Computed values

Zn6Se5Te [P3m1] was studied in r2SCAN, where its density equals 5.340 g/cm³, its mean distance to the nearest neighbour equals 2.468 Å, its lattice constant a equals 4.054 Å, its lattice constant c equals 19.98 Å and its mean distance from the Zn site to its 4 nearest neighbours equals 2.489 Å. Heusler HfRu2Sn was studied in r2SCAN, where its density equals 12.65 g/cm³, its mean distance to the nearest neighbour equals 2.771 Å, its lattice constant a equals 6.400 Å and its mean distance from the Hf site to its 8 nearest neighbours equals 2.771 Å. Ba2SiF8 [C2/m] was studied in r2SCAN, where its density equals 4.149 g/cm³, its mean distance to the nearest neighbour equals 2.006 Å, its lattice constant a equals 10.23 Å, its lattice constant b equals 7.689 Å, its lattice constant c equals 4.900 Å and its β of the conventional cell equals 109.3 °. Within r2SCAN, BaHN [I4mm, #107] is found to have a density of 4.839 g/cm³, a mean distance to the nearest neighbour of 1.538 Å, a lattice constant a of 4.058 Å, a lattice constant c of 6.350 Å and a mean distance from the Ba site to its 10 nearest neighbours of 2.866 Å. Sc3ZnAlIn [I4/mmm, #139] was studied in r2SCAN, where its density equals 4.729 g/cm³, its mean distance to the nearest neighbour equals 2.942 Å, its lattice constant a equals 4.751 Å, its lattice constant c equals 21.29 Å, its mean distance from Al to its 14 nearest neighbours equals 3.194 Å and its mean distance from In to its 14 nearest neighbours equals 3.194 Å. Within r2SCAN, TiPt2 [I4/mmm] is found to have a density of 15.57 g/cm³, a mean distance to the nearest neighbour of 2.684 Å, a lattice constant a of 3.279 Å, a lattice constant c of 8.690 Å and a mean distance from the Ti site to its 10 nearest neighbours of 2.746 Å. Zr3AlC2N2 [P3m1, #156] was studied in PBEsol, where its density equals 5.351 g/cm³, its mean distance to the nearest neighbour equals 2.128 Å, its lattice constant a equals 3.751 Å, its lattice constant c equals 8.982 Å and its mean distance from the Zr site to its 4 nearest neighbours equals 2.184 Å. Experiment gives BaNb2O6 (orthorhombic) a density of 5.44 g/cm³ (298 K). Within r2SCAN, BaNb2O6 [P4/mmm] is found to have a density of 5.452 g/cm³, a mean distance to the nearest neighbour of 2.069 Å, a lattice constant a of 3.969 Å, a lattice constant c of 8.105 Å and a mean distance from the Nb site to its 6 nearest neighbours of 2.004 Å. Within r2SCAN, Ta6Ni3Pt [Amm2, #38] is found to have a density of 15.53 g/cm³, a mean distance to the nearest neighbour of 2.664 Å, a lattice constant a of 4.528 Å, a lattice constant b of 4.527 Å, a lattice constant c of 15.20 Å and a mean distance from Ni to its 9 nearest neighbours of 2.659 Å. Within r2SCAN+D3(BJ), CdSbSe3 [R-3, #148] is found to have a density of 5.667 g/cm³, a mean distance to the nearest neighbour of 2.560 Å, a lattice constant a of 6.777 Å, a lattice constant c of 20.82 Å and a mean distance from the Sb site to its 4 nearest neighbours of 2.558 Å. In experiments on NiSi2 (cubic, Fm-3m), the density is 4.83 g/cm³ (298 K). NiSi2 [P4/mmm] was studied in r2SCAN, where its density equals 4.896 g/cm³, its mean distance to the nearest neighbour equals 2.359 Å, its lattice constant a equals 2.750 Å, its lattice constant c equals 5.151 Å and its mean distance from the Ni site to its 8 nearest neighbours equals 2.400 Å. Within r2SCAN, Mo2CSi [Pmm2, #25] is found to have a density of 7.497 g/cm³, a mean distance to the nearest neighbour of 2.280 Å, a lattice constant a of 2.934 Å, a lattice constant b of 3.042 Å, a lattice constant c of 5.759 Å and a mean distance from the Mo site to its first shell of neighbours of 2.222 Å.